tetragonal lanthanum gold arsenide (LaAu₂As₂) (I4/mmm)
functional: DFT-r2SCAN
electric field gradient (EFG) V_zz at lanthanum nuclei: 4.55 ×10²¹ V/m²
asymmetry parameter of the electric field gradient at La: 0.00
magnitude of the La quadrupole coupling constant: 22.7 MHz
highest ν_NQR(La): 4.86 MHz
electric field gradient (EFG) V_zz at arsenic nuclei: 17.2 ×10²¹ V/m²
asymmetry parameter of the electric field gradient at As: 0.00

hexagonal Gd₃Pt₂Tl₃ intermetallic (P6̄2m)
functional: DFT-r2SCAN
electric field gradient (EFG) V_zz at gadolinium nuclei: 12.7 ×10²¹ V/m²
asymmetry parameter of the electric field gradient at Gd: 0.53
magnitude of the Gd quadrupole coupling constant: 390 MHz
highest ν_NQR(Gd): 204 MHz
electric field gradient (EFG) V_zz at thallium nuclei: -24.1 ×10²¹ V/m²
asymmetry parameter of the electric field gradient at Tl: 0.16

monoclinic La₅Ag₂Au₅ intermetallic (C2/m)
functional: DFT-r2SCAN
electric field gradient (EFG) V_zz at silver nuclei: 13.5 ×10²¹ V/m²
asymmetry parameter of the electric field gradient at Ag: 0.64

monoclinic lithium calcium bismuth oxide (Li₂Ca₃BiO₆) (C2/m)
functional: DFT-r2SCAN
electric field gradient (EFG) V_zz at lithium nuclei: 0.05 ×10²¹ V/m²
asymmetry parameter of the electric field gradient at Li: 0.55
magnitude of the Li quadrupole coupling constant: 0.044 MHz
highest ν_NQR(Li): 0.023 MHz
electric field gradient (EFG) V_zz at bismuth nuclei: -5.74 ×10²¹ V/m²
asymmetry parameter of the electric field gradient at Bi: 0.57

trigonal RbGeIO₆ (P312)
functional: DFT-r2SCAN
electric field gradient (EFG) V_zz at rubidium nuclei: -7.70 ×10²¹ V/m²
asymmetry parameter of the electric field gradient at Rb: 0.00
magnitude of the Rb quadrupole coupling constant: 24.9 MHz
highest ν_NQR(Rb): 12.4 MHz
electric field gradient (EFG) V_zz at germanium nuclei: 1.46 ×10²¹ V/m²
asymmetry parameter of the electric field gradient at Ge: 0.00

orthorhombic scandium zinc germanide (ScZnGe) (Pnma)
functional: DFT-r2SCAN
electric field gradient (EFG) V_zz at scandium nuclei: -0.92 ×10²¹ V/m²
asymmetry parameter of the electric field gradient at Sc: 0.11
magnitude of the Sc quadrupole coupling constant: 4.89 MHz
highest ν_NQR(Sc): 1.05 MHz
electric field gradient (EFG) V_zz at zinc nuclei: 2.41 ×10²¹ V/m²
asymmetry parameter of the electric field gradient at Zn: 0.17

monoclinic potassium barium manganese bromide (KBaMnBr₅) (C2/c)
functional: r2SCAN+U+rVV10
electric field gradient (EFG) V_zz at potassium nuclei: 1.82 ×10²¹ V/m²
asymmetry parameter of the electric field gradient at K: 0.52
magnitude of the K quadrupole coupling constant: 2.66 MHz
highest ν_NQR(K): 1.39 MHz
electric field gradient (EFG) V_zz at barium nuclei: -8.91 ×10²¹ V/m²
asymmetry parameter of the electric field gradient at Ba: 0.52

K3Sc3PaS8 (R-3m)
functional: r2SCAN+rVV10
electric field gradient (EFG) V_zz at potassium nuclei: -2.13 ×10²¹ V/m²
asymmetry parameter of the electric field gradient at K: 0.56
magnitude of the K quadrupole coupling constant: 3.11 MHz
highest ν_NQR(K): 1.63 MHz
electric field gradient (EFG) V_zz at scandium nuclei: 0.50 ×10²¹ V/m²
asymmetry parameter of the electric field gradient at Sc: 0.47

orthorhombic indium selenide (In₂Se₃) (Imm2)
functional: r2SCAN+rVV10
electric field gradient (EFG) V_zz at indium nuclei: -8.58 ×10²¹ V/m²
asymmetry parameter of the electric field gradient at In: 0.05
magnitude of the In quadrupole coupling constant: 160 MHz
highest ν_NQR(In): 26.7 MHz

orthorhombic Co₃Cu₂Ga₈ intermetallic (Cmmm)
functional: DFT-r2SCAN
electric field gradient (EFG) V_zz at copper nuclei: -0.60 ×10²¹ V/m²
asymmetry parameter of the electric field gradient at Cu: 0.46
magnitude of the Cu quadrupole coupling constant: 3.20 MHz
highest ν_NQR(Cu): 1.65 MHz

tetragonal platinum boride (Pt₄B) (P4/nmm)
functional: DFT-r2SCAN
electric field gradient (EFG) V_zz at boron nuclei: 0.13 ×10²¹ V/m²
asymmetry parameter of the electric field gradient at B: 0.00
magnitude of the B quadrupole coupling constant: 0.130 MHz
highest ν_NQR(B): 0.065 MHz

hexagonal lanthanum manganese aluminum oxide (LaMnAl₁₁O₁₉) (P6₃mc)
functional: r2SCAN+U
electric field gradient (EFG) V_zz at lanthanum nuclei: -11.1 ×10²¹ V/m²
asymmetry parameter of the electric field gradient at La: 0.00
magnitude of the La quadrupole coupling constant: 55.1 MHz
highest ν_NQR(La): 11.8 MHz
electric field gradient (EFG) V_zz at manganese nuclei: 0.154 ×10²¹ V/m²
asymmetry parameter of the electric field gradient at Mn: 0.06

Ni2PtCu2Zn2 (C2/m)
functional: DFT-r2SCAN
electric field gradient (EFG) V_zz at nickel nuclei: 1.38 ×10²¹ V/m²
asymmetry parameter of the electric field gradient at Ni: 0.62
magnitude of the Ni quadrupole coupling constant: 5.41 MHz
highest ν_NQR(Ni): 2.88 MHz
electric field gradient (EFG) V_zz at copper nuclei: -2.45 ×10²¹ V/m²
asymmetry parameter of the electric field gradient at Cu: 0.34

orthorhombic barium niobium oxide (BaNb₅O₁₃) (Pbcm)
functional: DFT-r2SCAN
electric field gradient (EFG) V_zz at barium nuclei: -18.0 ×10²¹ V/m²
asymmetry parameter of the electric field gradient at Ba: 0.94
magnitude of the Ba quadrupole coupling constant: 103 MHz
highest ν_NQR(Ba): 58.5 MHz

LaMg5Pt2 (Immm)
functional: DFT-r2SCAN
electric field gradient (EFG) V_zz at lanthanum nuclei: 16.1 ×10²¹ V/m²
asymmetry parameter of the electric field gradient at La: 0.10
magnitude of the La quadrupole coupling constant: 80.1 MHz
highest ν_NQR(La): 17.1 MHz

rhombohedral SmSI (R3̄m)
functional: r2SCAN+rVV10
electric field gradient (EFG) V_zz at sulfur nuclei: -0.84 ×10²¹ V/m²
asymmetry parameter of the electric field gradient at S: 0.00
magnitude of the S quadrupole coupling constant: 1.41 MHz
highest ν_NQR(S): 0.707 MHz
electric field gradient (EFG) V_zz at iodine nuclei: -2.97 ×10²¹ V/m²
asymmetry parameter of the electric field gradient at I: 0.00